DFT results

| Compound | Case | Method | Remark | Isotropic ⁶⁷Zn hyperfine coupling [MHz] | Principal ⁶⁷Zn hyperfine value (smallest in size) [MHz] | Principal ⁶⁷Zn hyperfine value (middle in size) [MHz] | Principal ⁶⁷Zn hyperfine value (largest in size) [MHz] |
|---|---|---|---|---|---|---|---|
| gallium zinc oxide (amorphous, 1 Ga per 5 Zn) | Zn atom (neighbours O at 1.97, 2.00 and 2.04 Å; H at 1.67 Å; nearest metal Zn at 2.83 Å; 1.67 Å from the defect) at an O vacancy holding one H (charge 0; as H on metal; the missing O was bonded to 1 Ga and 2 Zn; nearest metals Ga at 1.8 Å, Zn at 1.9 Å, Zn at 1.9 Å, Zn at 3.2 Å and Zn at 3.3 Å) | HSE06 on r²SCAN geometries | not checked against measurements; a learned potential made the glass; it may ionize in a larger cell; the isotropic part lacks core polarization; this form is never the stable one in HSE06 | -10.4 | -7.1 | -11.3 | -12.8 |
| InGaZnO4 in a low-density amorphous state at 5.53 g/cm³ | Zn atom (neighbours O at 1.94 and 1.97 Å; H at 1.64 Å; nearest metal Zn at 2.45 Å; 1.45 Å from the defect) at an O vacancy holding one H (charge 0; as H on metal; the missing O was bonded to 1 In and 2 Zn; nearest metals Zn at 1.5 Å, Zn at 2.2 Å, In at 2.3 Å, Ga at 3.0 Å and Zn at 3.4 Å) | r2SCAN | not checked against measurements; a learned potential made the glass; it may ionize in a larger cell; the isotropic part lacks core polarization; this form is never the stable one in HSE06 | 148 | 134 | 139 | 170 |